{"formula": "HfTiN2", "sg": "P3m1", "xc": "vdW-DF2", "density of states N(E) averaged over approximately EF ± 0.4 eV [states/eV per atom]": 0.362}
{"formula": "WMo₃STe₇", "sg": "Pm, monoclinic", "xc": "DFT-LDA", "density of states N(E) averaged over approximately EF ± 0.4 eV [states/eV per atom]": 0.352}
{"formula": "molybdenum mononitride", "sg": "P6₃/mmc, hexagonal", "case": "under -0.8% of biaxial strain in the (0001) plane", "xc": "DFT (PBEsol)", "density of states N(E) averaged over approximately EF ± 0.4 eV [states/eV per atom]": 0.405}
{"formula": "Sn₂Si₄C₅Ge", "sg": "Cm, monoclinic", "case": "boron replacing silicon (site 1 of 4), 1 in 12", "xc": "r2SCAN+SOC", "density of states N(E) averaged over approximately EF ± 0.4 eV [states/eV per atom]": 0.020}
{"formula": "HfTi₃Si₈", "sg": "C222, orthorhombic", "xc": "DFT (PBEsol)", "density of states N(E) averaged over approximately EF ± 0.4 eV [states/eV per atom]": 0.331}
{"formula": "BaSrAl4Ga4", "sg": "C2/m", "xc": "DFT (PBE)", "density of states N(E) averaged over approximately EF ± 0.4 eV [states/eV per atom]": 0.311}
{"formula": "TaNb₂N₃", "sg": "P-6m2, hexagonal", "case": "tungsten replacing niobium, 1 in 8", "xc": "DFT (r2SCAN)", "remark": "doubtful: the average over energy may be far from the value at the Fermi level itself, and can even change the other way", "density of states N(E) averaged over approximately EF ± 0.4 eV [states/eV per atom]": 0.088}
{"formula": "NbWMoSi₆", "sg": "I4mm, tetragonal", "xc": "rSCAN", "density of states N(E) averaged over approximately EF ± 0.4 eV [states/eV per atom]": 0.212}
{"formula": "Ga₂AsSb", "sg": "R3m, rhombohedral", "case": "tin replacing antimony (site 2 of 2), 1 in 8", "xc": "DFT (r2SCAN)", "density of states N(E) averaged over approximately EF ± 0.4 eV [states/eV per atom]": 0.082}
{"formula": "RuRh₂Co₃", "sg": "P3m1, trigonal", "case": "nickel replacing cobalt (next to 9 Co and 3 Ru), 16.7% Ni", "xc": "DFT (PBEsol)", "density of states N(E) averaged over approximately EF ± 0.4 eV [states/eV per atom]": 1.227, "spin polarization near EF [%]": -17.15, "total magnetic moment per cell [μB]": 9.615, "largest single-site spin moment (m_max) [μB]": 1.825}
{"formula": "Mg₃Cu₅", "sg": "C222, orthorhombic", "case": "neutral vacant magnesium site (next to 10 Cu and 2 Mg), 32-atom cell", "xc": "revPBE+D3(BJ)", "density of states N(E) averaged over approximately EF ± 0.4 eV [states/eV per atom]": 0.295}
{"formula": "Ni₃Ag₃Al₂", "sg": "Pmm2, orthorhombic", "case": "cadmium replacing aluminum (site 1 of 2), 25% Cd", "xc": "DFT (r2SCAN)", "density of states N(E) averaged over approximately EF ± 0.4 eV [states/eV per atom]": 0.553}
{"formula": "beta-LiAl", "sg": "Fd-3m", "case": "Zn substituting for Al, 6.25% Zn", "xc": "DFT (r2SCAN)", "remark": "doubtful", "density of states N(E) averaged over approximately EF ± 0.4 eV [states/eV per atom]": 0.103}
{"formula": "TaMoS₂Se₂", "sg": "P-6m2, hexagonal", "case": "neutral vacant molybdenum site, 24-atom cell", "xc": "optB88-vdW", "density of states N(E) averaged over approximately EF ± 0.4 eV [states/eV per atom]": 0.691}
{"formula": "TiCo₄Al", "sg": "F-43m, cubic", "xc": "DFT (PBEsol)", "density of states N(E) averaged over approximately EF ± 0.4 eV [states/eV per atom]": 1.292}
{"formula": "Sn₅C₃", "sg": "P-43m, cubic", "case": "gallium replacing tin (4-fold site), 1 in 20", "xc": "optB88-vdW", "remark": "doubtful", "density of states N(E) averaged over approximately EF ± 0.4 eV [states/eV per atom]": 0.244}